Calculated properties

1. CrB-type HfAl (space group Cmcm), neutral Al vacancy, Al-rich: DFT-r2SCAN formation energy 2.91 eV
2. thortveitite-type yttrium disilicate, neutral O vacancy (V_{O}), site 2c at 0 0 0.5, O-rich: DFT-r2SCAN formation energy 6.06 eV
3. tetragonal ZnIn2SnP4 (space group I-42m), neutral In vacancy (V_{In}), In-rich: DFT-r2SCAN (remark: ends as P on In's site beside a vacancy of P) formation energy 3.37 eV
4. orthorhombic copper germanate, neutral Ge vacancy (V_{Ge}), Ge-rich: r²SCAN+rVV10 formation energy 7.92 eV
5. orthorhombic potassium monophosphide (space group P2_12_12_1), neutral P vacancy (V_{P}), site 4a at 0.09 0.58 0.53, P-rich: r²SCAN+rVV10 formation energy 1.72 eV
6. orthorhombic UCrB4 (space group Pbam), neutral U vacancy (V_{U}), U-rich: DFT-r2SCAN formation energy 4.33 eV
7. hexagonal scandium oxysulfide (space group P6_3/mmc), neutral Sc vacancy (V_{Sc}), Sc-rich: DFT-r2SCAN formation energy 10.24 eV
8. cubic Ag4(SO4)Te (space group P2_13), neutral Te vacancy (V_{Te}), Te-rich: DFT-r2SCAN formation energy 2.05 eV
9. orthorhombic NbRuB (space group Pmma), neutral B vacancy (V_{B}), site 2e at 0.25 0 0.55, B-rich: DFT-r2SCAN formation energy 1.10 eV
10. β-molybdenum digermanide, neutral Mo vacancy (V_{Mo}), Mo-rich: DFT-r2SCAN formation energy 2.25 eV
11. TmRh3C (space group Pm-3m), neutral C vacancy, C-rich: DFT-r2SCAN formation energy -1.05 eV
12. rock salt manganese(II) oxide (space group Fm-3m), neutral O vacancy (V_{O}), O-rich: r²SCAN+U formation energy 5.29 eV
13. L12 TiPt3, neutral Pt vacancy (V_{Pt}), Pt-rich: DFT-r2SCAN formation energy 1.92 eV
14. tetragonal HgCd3Te4 (space group P-4m2), neutral Cd vacancy (V_{Cd}), site 2f at 0.5 0.5 0.25, Cd-rich: r²SCAN+rVV10 formation energy 2.40 eV
15. monoclinic rubidium neodymium tetraphosphate (space group C2/c), neutral Rb vacancy (V_{Rb}), Rb-rich: DFT-r2SCAN formation energy 6.14 eV
16. rhombohedral Ba2CaB6O12 (space group R-3), neutral B vacancy (V_{B}), B-rich: DFT-r2SCAN formation energy 9.13 eV
17. BiTaO4 (space group P-1), neutral Bi vacancy, site 2i at 0.27 0.12 0.88, Bi-rich: DFT-r2SCAN formation energy 6.30 eV
18. cubic TiV2O7 (space group Pa-3), neutral O vacancy (Vac_{O}), site 24d at 0.06 0.69 0.4, O-rich: DFT-r2SCAN formation energy 4.23 eV
19. triclinic lanthanum disilicate (space group P1), neutral O vacancy (V_{O}), site 1a at 0.32 0.82 0.27, O-rich: DFT-r2SCAN formation energy 6.09 eV
20. orthorhombic ZrCoSi (space group Pnma), neutral Zr vacancy (V_{Zr}), Zr-rich: DFT-r2SCAN formation energy 4.23 eV
21. orthorhombic IrAg2Zn3 (space group Cmmm), neutral Ir vacancy (V_{Ir}), Ir-rich: DFT-r2SCAN formation energy 0.91 eV
22. cubic SrPtSi (space group P2_13), neutral Si vacancy (V_{Si}), Si-rich: DFT-r2SCAN formation energy 3.32 eV
23. orthorhombic pentamagnesium digallide (space group Ibam), neutral Ga vacancy (V_{Ga}), Ga-rich: DFT-r2SCAN formation energy 1.41 eV
24. tetragonal CaPdBN (space group P4/nmm), neutral Ca vacancy (V_{Ca}), Ca-rich: DFT-r2SCAN formation energy 3.75 eV